Computed values

crystal	space group	case	theory	remark	result	lab value
zirconium ditelluride (ZrTe$_2$)	#166	-	r2SCAN+D3(BJ)	-	stiffness matrix element C13 8.87 GPa; stiffness matrix element C33 34.51 GPa; stiffness matrix element C44 4.64 GPa; Poisson's ratio (Hill) 0.280	-
Cu3NbSe3Te	R3m	-	PBEsol	-	stiffness matrix element C13 27.16 GPa; stiffness matrix element C33 71.00 GPa; stiffness matrix element C44 29.88 GPa; 50th-percentile optical transition energy 3.658 eV; Poisson's ratio (Hill) 0.238; speed of sound (longitudinal, polycrystalline) 3.517 km/s	-
Ca$_2$CdZnO$_2$S$_2$	#156	-	rVV10	-	stiffness matrix element C13 47.68 GPa; stiffness matrix element C33 107.4 GPa; stiffness matrix element C44 28.83 GPa; Poisson's ratio (Hill) 0.307; speed of sound (longitudinal, polycrystalline) 5.361 km/s; transverse sound velocity v$_t$ of the polycrystalline aggregate 2.828 km/s	-
Fe$_5$Ge	#123	-	r²SCAN	-	stiffness matrix element C13 111.7 GPa; stiffness matrix element C33 280.7 GPa; stiffness matrix element C44 73.39 GPa; maximum local spin moment 2.895 μ_B; Poisson's ratio (Hill) 0.324; speed of sound (longitudinal, polycrystalline) 5.457 km/s	-
Mn$_5$Au$_3$	#123	-	PBEsol	not the ground state	stiffness matrix element C13 128.5 GPa; stiffness matrix element C33 159.3 GPa; stiffness matrix element C44 98.49 GPa; maximum local spin moment 3.833 μ_B; Poisson's ratio (Hill) 0.326; speed of sound (longitudinal, polycrystalline) 4.175 km/s	-
CdInAsS	#160	-	r²SCAN	-	stiffness matrix element C13 36.89 GPa; stiffness matrix element C33 103.1 GPa; stiffness matrix element C44 19.92 GPa; Poisson's ratio (Hill) 0.324; speed of sound (longitudinal, polycrystalline) 4.197 km/s; transverse sound velocity v$_t$ of the polycrystalline aggregate 2.142 km/s	-
TiMnIr$_6$	#187	-	r²SCAN	-	stiffness matrix element C13 176.4 GPa; stiffness matrix element C33 547.6 GPa; stiffness matrix element C44 115.0 GPa; maximum local spin moment 3.404 μ_B; Poisson's ratio (Hill) 0.281; speed of sound (longitudinal, polycrystalline) 5.128 km/s	-
MgScS$_2$	#166	-	HSE06	-	stiffness matrix element C13 56.95 GPa; stiffness matrix element C33 159.7 GPa; stiffness matrix element C44 66.48 GPa; Poisson's ratio (Hill) 0.235; speed of sound (longitudinal, polycrystalline) 7.340 km/s; transverse sound velocity v$_t$ of the polycrystalline aggregate 4.320 km/s	-
CsAgBr2	P4/nmm	-	PBEsol	-	stiffness matrix element C13 8.82 GPa; stiffness matrix element C33 33.45 GPa; stiffness matrix element C44 3.56 GPa; Poisson's ratio (Hill) 0.397	-
LuAgS2	I41md	-	r²SCAN	-	stiffness matrix element C13 46.87 GPa; stiffness matrix element C33 83.22 GPa; stiffness matrix element C44 21.39 GPa; Poisson's ratio (Hill) 0.327; speed of sound (longitudinal, polycrystalline) 4.054 km/s; transverse sound velocity v$_t$ of the polycrystalline aggregate 2.055 km/s	-
V$_2$AuAl	#139	in the unit cell of Ta$_2$AuAl	PBEsol	-	stiffness matrix element C13 53.91 GPa; stiffness matrix element C33 160.8 GPa; stiffness matrix element C44 74.10 GPa; Poisson's ratio (Hill) 0.274	-
Fe$_6$GaGe	#123	-	PBEsol	-	stiffness matrix element C13 178.5 GPa; stiffness matrix element C33 263.1 GPa; stiffness matrix element C44 132.1 GPa; maximum local spin moment 2.291 μ_B; magnetocrystalline anisotropy K per atom (K > 0 for an easy axis) -0.004 meV per atom; MCA energy density (+ easy axis, − easy plane) -0.059 MJ/m³	-
ZrSSe	#186	in the unit cell of SnSSe	r2SCAN+rVV10	-	stiffness matrix element C13 9.50 GPa; stiffness matrix element C33 36.94 GPa; stiffness matrix element C44 7.56 GPa; Poisson's ratio (Hill) 0.247	-
Fe$_9$Co$_2$Pd	#123	-	PBEsol	-	stiffness matrix element C13 179.4 GPa; stiffness matrix element C33 279.7 GPa; stiffness matrix element C44 133.1 GPa; maximum local spin moment 2.711 μ_B; Poisson's ratio (Hill) 0.310; speed of sound (longitudinal, polycrystalline) 6.062 km/s	-
Ag$_3$NbSe$_3$Te	#160	-	PBEsol	-	stiffness matrix element C13 19.26 GPa; stiffness matrix element C33 32.46 GPa; stiffness matrix element C44 16.36 GPa; 50th-percentile optical transition energy 3.927 eV; Poisson's ratio (Hill) 0.290; speed of sound (longitudinal, polycrystalline) 2.734 km/s	-
Ba$_3$EuTi$_4$O$_{10}$	#139	-	PBEsol	-	stiffness matrix element C13 73.13 GPa; stiffness matrix element C33 164.0 GPa; stiffness matrix element C44 67.37 GPa; maximum local spin moment 6.717 μ_B; Poisson's ratio (Hill) 0.265; speed of sound (longitudinal, polycrystalline) 6.183 km/s	-
CdAl$_2$Te$_4$	#111	-	LDA	-	stiffness matrix element C13 25.90 GPa; stiffness matrix element C33 48.95 GPa; stiffness matrix element C44 21.80 GPa; Poisson's ratio (Hill) 0.292; speed of sound (longitudinal, polycrystalline) 3.414 km/s; transverse sound velocity v$_t$ of the polycrystalline aggregate 1.852 km/s	-
VRh2	I4/mmm	on the lattice of CrRh2	r²SCAN	-	stiffness matrix element C13 252.4 GPa; stiffness matrix element C33 435.3 GPa; stiffness matrix element C44 150.9 GPa; Poisson's ratio (Hill) 0.339; speed of sound (longitudinal, polycrystalline) 6.455 km/s; transverse sound velocity v$_t$ of the polycrystalline aggregate 3.190 km/s	-
MgIn2S4	R-3m	-	r2SCAN+D3(BJ)	-	stiffness matrix element C13 16.92 GPa; stiffness matrix element C33 51.04 GPa; stiffness matrix element C44 11.43 GPa; Poisson's ratio (Hill) 0.298	-
BeNi2Si	P4/mmm	-	vdW-DF2	-	stiffness matrix element C13 136.0 GPa; stiffness matrix element C33 223.2 GPa; stiffness matrix element C44 83.65 GPa; Poisson's ratio (Hill) 0.386	-
indium (In)	#139	-	optB88-vdW	-	stiffness matrix element C13 29.86 GPa; stiffness matrix element C33 30.65 GPa; stiffness matrix element C44 4.30 GPa; Poisson's ratio (Hill) 0.454	C13 40.51 GPa (tetragonal), C33 44.4 GPa (single crystal, 293 K), C44 6.6 GPa (tetragonal), Poisson's ratio 0.455 (A6 (tetragonal))
CoNi12Ag3	P4/mmm	-	PBEsol	-	stiffness matrix element C13 166.5 GPa; stiffness matrix element C33 265.6 GPa; stiffness matrix element C44 116.4 GPa; maximum local spin moment 1.819 μ_B; Poisson's ratio (Hill) 0.317; speed of sound (longitudinal, polycrystalline) 5.641 km/s	-
LaSH	#187	-	r²SCAN	-	stiffness matrix element C13 33.26 GPa; stiffness matrix element C33 172.3 GPa; stiffness matrix element C44 43.51 GPa; Poisson's ratio (Hill) 0.236; speed of sound (longitudinal, polycrystalline) 5.453 km/s; transverse sound velocity v$_t$ of the polycrystalline aggregate 3.206 km/s	-
TaZnAl$_2$	#139	-	vdW-DF3-opt2	-	stiffness matrix element C13 65.27 GPa; stiffness matrix element C33 265.2 GPa; stiffness matrix element C44 96.80 GPa; Poisson's ratio (Hill) 0.233; speed of sound (longitudinal, polycrystalline) 5.630 km/s; transverse sound velocity v$_t$ of the polycrystalline aggregate 3.322 km/s	-
Yb$_2$O$_2$Te	#164	pressurized to 3 GPa	HSE06	-	stiffness matrix element C13 79.48 GPa; stiffness matrix element C33 239.6 GPa; stiffness matrix element C44 85.66 GPa; Poisson's ratio (Hill) 0.259; speed of sound (longitudinal, polycrystalline) 4.830 km/s; transverse sound velocity v$_t$ of the polycrystalline aggregate 2.756 km/s	-
Sc$_2$Zn	#139	-	PBEsol	-	stiffness matrix element C13 55.89 GPa; stiffness matrix element C33 96.09 GPa; stiffness matrix element C44 61.74 GPa; Poisson's ratio (Hill) 0.252; speed of sound (longitudinal, polycrystalline) 5.410 km/s; transverse sound velocity v$_t$ of the polycrystalline aggregate 3.117 km/s	-
CaCu2Zn3O6	P31m	-	PBEsol	-	stiffness matrix element C13 108.0 GPa; stiffness matrix element C33 193.4 GPa; stiffness matrix element C44 14.14 GPa; maximum local spin moment 0.578 μ_B; Poisson's ratio (Hill) 0.424; speed of sound (longitudinal, polycrystalline) 5.532 km/s	-
LaCu$_2$O$_4$	#88	-	PBEsol	-	stiffness matrix element C13 124.8 GPa; stiffness matrix element C33 351.4 GPa; stiffness matrix element C44 47.16 GPa; maximum local spin moment 0.233 μ_B; Poisson's ratio (Hill) 0.369; speed of sound (longitudinal, polycrystalline) 5.707 km/s	-
AuSi	#194	-	optB88-vdW	-	stiffness matrix element C13 72.29 GPa; stiffness matrix element C33 186.5 GPa; stiffness matrix element C44 5.84 GPa; Poisson's ratio (Hill) 0.428; speed of sound (longitudinal, polycrystalline) 3.457 km/s; transverse sound velocity v$_t$ of the polycrystalline aggregate 1.228 km/s	-
LiLuS$_2$	#166	-	PBEsol	-	stiffness matrix element C13 24.71 GPa; stiffness matrix element C33 84.29 GPa; stiffness matrix element C44 26.76 GPa; Poisson's ratio (Hill) 0.229; speed of sound (longitudinal, polycrystalline) 4.347 km/s; transverse sound velocity v$_t$ of the polycrystalline aggregate 2.578 km/s	-
Fe2MnPdNi4	P4/mmm	-	LDA	-	stiffness matrix element C13 163.2 GPa; stiffness matrix element C33 323.7 GPa; stiffness matrix element C44 141.8 GPa; maximum local spin moment 2.885 μ_B; magnetocrystalline anisotropy K per atom (K > 0 for an easy axis) 0.008 meV per atom; MCA energy density (+ easy axis, − easy plane) 0.124 MJ/m³	-
Li$_5$PTe	#123	-	LDA	-	stiffness matrix element C13 25.47 GPa; stiffness matrix element C33 66.46 GPa; stiffness matrix element C44 47.35 GPa; Poisson's ratio (Hill) 0.179; speed of sound (longitudinal, polycrystalline) 5.328 km/s; transverse sound velocity v$_t$ of the polycrystalline aggregate 3.332 km/s	-